Computed values

According to r2SCAN, triclinic actinium silver mercury fluoride AcAg2HgF8 (P-1, triclinic) has a nearest neighbours (Ag–F) of 2.22 Å, a nearest neighbours (Hg–F) of 2.27 Å and a nearest neighbours (Ac–F) of 2.47 Å.